When rhombohedral Rb4KH5 in R-3m, No. 166 is calculated with HISS, the calculated minimum direct band gap is 4.399 eV.
We ran DFT-HSE06 on the (11-20) surface of MgSn2As2 in R-3m (8.1 Å film) and found that its calculated minimum direct band gap is 0.345 eV.
When the (110) surface plane of tetragonal NaAgC2 in P4/mmm, No. 123 (13.1 Å thick film) is calculated with PBEsol+D3(BJ), the calculated minimum direct band gap is 1.970 eV.
We ran HSEsol on the (100) surface plane of orthorhombic SnPtO4 in Cmmm, No. 65 (6.5 Å thick film) and found that its calculated minimum direct band gap is 1.786 eV.
When a (100) film of Rb2NiH4 (about 9 Å thick (on the ordered crystal's own axes), with Cl for the outermost H) is calculated with HSE12, the calculated minimum direct band gap is 3.205 eV.
When the (100) surface plane of orthorhombic BeSiN2 in Pna2_1, No. 33 (12.4 Å thick film) is calculated with DFT (LDA), the calculated minimum direct band gap is 2.530 eV.
When the (010) surface plane of monoclinic Tl2Se5 in C2/m, No. 12 (12.3 Å thick film) is calculated with BEEF-vdW, the calculated minimum direct band gap is 0.530 eV.
We ran DFT-HSE06 on the (010) surface of RbTlAu2I4 in I222 (12.8 Å film) and found that its calculated minimum direct band gap is 3.564 eV.
When the (11-20) surface plane of rhombohedral KLiTlSb in R3m, No. 160 (7.1 Å thick film) is calculated with HSE12, the calculated minimum direct band gap is 1.018 eV.
When the (100) surface plane of tetragonal AlB2As3 in I-4m2, No. 119 (3.5 Å thick film) is calculated with DFT-r2SCAN, the calculated minimum direct band gap is 1.369 eV.
We ran N12-SX on the (100) surface of InGa3Al2P6 in C2 (17.6 Å film) and found that its calculated minimum direct band gap is 1.888 eV.
We ran r2SCAN+SOC on orthorhombic Sr3AsBi in Pmmn, No. 59 and found that its calculated minimum direct band gap is 0.899 eV.
We ran HSEsol on the (100) surface plane of orthorhombic Ag2GeSTe2 in Cmc2_1, No. 36 (6.5 Å thick film) and found that its calculated minimum direct band gap is 1.767 eV.
When a (001) film of Tl2ZrBr6 (about 12 Å thick (on the ordered crystal's own axes), with Cl for the outermost Br) is calculated with N12-SX, the calculated minimum direct band gap is 3.784 eV.
We ran DFT-HSE06 on the (10-10) surface plane of rhombohedral CaLa2ZrO6 in R-3, No. 148 (6.9 Å thick film) and found that its calculated minimum direct band gap is 4.648 eV.
When the (001) surface plane of monoclinic LaBrI2 in P2_1/m, No. 11 (22.5 Å thick film) is calculated with HSEsol+SOC, the calculated minimum direct band gap is 3.270 eV.